Q: What does LDA give for Rh<sub>2</sub>Ir<sub>5</sub>Pt in C222 (remark: doubtful: it includes the strain energy of another functional's geometry)?
A: The mixing energy relative to RhPt<sub>3</sub> and RhIr<sub>3</sub> in the I4/mmm structure is 13.22 meV atom⁻¹.

Task: estimate the PBEsol result for AgHg<sub>2</sub>AlSe<sub>4</sub> in I-42m.
Answer: bulk modulus B<sub>0</sub> 56 GPa

Q: What does vdW-DF2 give for ZnPbF<sub>6</sub> in R-3 (remark: doubtful: it includes the strain energy of another functional's geometry)?
A: The E<sub>form</sub> is -2.2 eV/atom.

Task: estimate the SCAN+rVV10 result for a (100) slab of RbAg<sub>2</sub>Cl<sub>3</sub> in Immm (t<sub>film</sub> = 8.5 Å).
Answer: conduction band minimum below the vacuum level 3.4 eV